Calculated properties

Compound & Space group & System & Method & Remark & Result \\
\hline
Ti$_{4}$O$_{5}$ & #87 & Se substitutional on O (5-fold site), 1 in 20 & SG4 & - & electronic DOS in a window of about ±0.4 eV centered on the Fermi energy 0.479 states/eV per atom \\
W3Ti5Si8 & Pmm2 & - & PBEsol & - & electronic DOS in a window of about ±0.4 eV centered on the Fermi energy 0.536 states/eV per atom \\
ZrPd3Hg4 & I4/mmm & - & PBEsol & - & electronic DOS in a window of about ±0.4 eV centered on the Fermi energy 0.821 states/eV per atom; Voigt–Reuss–Hill shear modulus 24.80 GPa; E$_{Hill}$ 69.85 GPa; highest Γ-point phonon frequency of the simulation cell 200.2 cm⁻¹; Poisson's ratio (Hill) 0.408; speed of sound (longitudinal, polycrystalline) 3.405 km s⁻¹ \\
AlRhY$_{4}$ & #216 & - & optB88-vdW & - & electronic DOS in a window of about ±0.4 eV centered on the Fermi energy 0.864 states/eV per atom \\
In$_{8}$Cu$_{2}$AuAg & #139 & - & optB88-vdW & - & electronic DOS in a window of about ±0.4 eV centered on the Fermi energy 0.357 states/eV per atom \\
IrY$_{4}$Te$_{3}$ & #65 & neutral Y monovacancy (next to 1 Ir and 5 Te), 32-atom cell & r²SCAN & - & electronic DOS in a window of about ±0.4 eV centered on the Fermi energy 0.560 states/eV per atom \\
Au$_{4}$Ta & #139 & - & HSE12s & - & electronic DOS in a window of about ±0.4 eV centered on the Fermi energy 0.368 states/eV per atom \\
Al$_{4}$Au$_{3}$IrLa$_{2}$ & #21 & Ga substitutional on Au (4-fold site), 1 in 9 & vdW-DF-C09 & doubtful: the average over energy may be far from the value at the Fermi level itself, and can even change the other way & electronic DOS in a window of about ±0.4 eV centered on the Fermi energy 0.570 states/eV per atom \\
Y3AgAl3Ge2 & P31m & neutral Ge vacancy, 27-atom cell & optPBE-vdW & - & electronic DOS in a window of about ±0.4 eV centered on the Fermi energy 0.457 states/eV per atom \\
AlCo$_{2}$Zr & #221 & - & rev-vdW-DF2 & - & electronic DOS in a window of about ±0.4 eV centered on the Fermi energy 0.745 states/eV per atom; electron spin polarization in an energy window around E$_{F}$ 9.10 %; largest single-site spin moment (m$_{max}$) 0.587 μ_B \\
CdI2-type ZrTe$_{2}$ & - & Pt substitutional on Zr, 1 in 9 & r2SCAN+rVV10 & doubtful & electronic DOS in a window of about ±0.4 eV centered on the Fermi energy 0.271 states/eV per atom \\
ZnPd$_{2}$CoSc$_{4}$ & #166 & - & PBEsol & - & electronic DOS in a window of about ±0.4 eV centered on the Fermi energy 0.677 states/eV per atom \\
Ta$_{2}$Si & #62 & Ti substitutional on Ta (10-fold site), 1 in 16 & r²SCAN & - & electronic DOS in a window of about ±0.4 eV centered on the Fermi energy 0.320 states/eV per atom \\
TaS$_{2}$ & #166 & Zn substitutional on Ta, 1 in 8 & HSE06+D3(BJ) & - & electronic DOS in a window of about ±0.4 eV centered on the Fermi energy 0.278 states/eV per atom \\
Au$_{2}$Ir$_{6}$TaY$_{7}$ & #44 & far pair & HSE06 & - & electronic DOS in a window of about ±0.4 eV centered on the Fermi energy 0.451 states/eV per atom \\
Hf$_{6}$ScN$_{8}$ & #225 & neutral N monovacancy (5-fold site), 60-atom cell & r²SCAN & - & electronic DOS in a window of about ±0.4 eV centered on the Fermi energy 0.171 states/eV per atom \\